KCaWReO₈ [P2/c] by r²SCAN => calculated band gap Eg 3.57 eV
Cs2WO3S [P-3] by r²SCAN => crystal density 4.65 g/cc, signed distance to the hull of all other phases (positive above) 37 meV/atom, cohesive energy per atom 5.03 eV/atom
palladium triphosphide [Im3̄] by r²SCAN => K0 115 GPa
HgWS₂ [P3̄m1] by Meep, on r²SCAN+rVV10 with the gap of HSE06 => contrast for dense lines and spaces on the mask 96.5 %, mask-induced best-focus difference between two pitches 5.3 nm